Compound	Space group	Functional	Electron polaron mass [m_e]
orthorhombic CN	Pnnm	DFT-r2SCAN	1.1
perovskite CaZrS₃	-	DFT-r2SCAN	0.75
rhombohedral perovskite CsGeI₃	-	r²SCAN+rVV10 and r²SCAN	0.32
K2NiF4-type Sr₂TiO₄	-	DFT-r2SCAN	1.7
TiSnO4	Cm	DFT-r2SCAN	2.7
orthorhombic BaLaAuSeS₂	Cmcm	r²SCAN+rVV10 and r²SCAN	1.5
C2H10As2N2O4	C2/c	r²SCAN+rVV10 and r²SCAN	4.4
hexagonal Li₂B₁₀H₁₀	P6₄22	DFT-r2SCAN	5.5